Crystal, Symmetry, System, Theory, Result, experimental value
K2Be2MnTe4, "I222, no. 23", -, r2SCAN, net spin moment 0.00 μB/atom, -
Ba2RuP, "P4/nmm, no. 129", -, r2SCAN, heat of formation -0.72 eV atom⁻¹, -
CePd6Sb, "P6_3/mmc, no. 194", -, r2SCAN, heat of formation -0.58 eV atom⁻¹, -
CdMn6O8, "Fm-3m, no. 225", -, r2SCAN, volume increase of the magnetic state relative to the nonmagnetic state 19.51 %; magnetic deformation parameter (Σ_M) 3.69 %, -
NiGeAs2O6, "R3, no. 146", -, r2SCAN+rVV10, net spin moment 0.00 μB/atom, -
Li3ScCuGa3, "R3m, no. 160", -, r2SCAN, heat of formation -0.41 eV atom⁻¹, -
KSrTaO4, "Cmcm, no. 63", -, HSE06, net spin moment 0.00 μB/atom, -
ThGeSb, P4/nmm, -, r2SCAN, net spin moment 0.00 μB/atom, -
La3Co4Ge4, "I4/mmm, no. 139", -, r2SCAN, net spin moment 0.00 μB/atom, -
CrVO3, "R3c, no. 161", "double counting: following, kelvin: 600", "PBEsol+DMFT at 600 K, paramagnetic", "theoretical energy gap of the paramagnetic state from dynamical mean-field theory 0.9 eV; DMFT long-time local moment along one axis in the paramagnetic state, maximum over sites 2.9 Bohr magnetons; largest DMFT instantaneous on-site magnetic moment (z component) 3.02 Bohr magnetons", -
La2MgGeO6, "R-3, no. 148", -, PBE, density ρ 6.47 g/cm3; formation energy with respect to competing phases 16 meV/atom; cohesive energy E_c 6.06 eV atom⁻¹, -
rock-salt magnesium selenide, -, -, HSE06, theoretical band gap E_g 2.65 eV, "MgSe (zincblende, F-43m): band gap = 4.0 eV"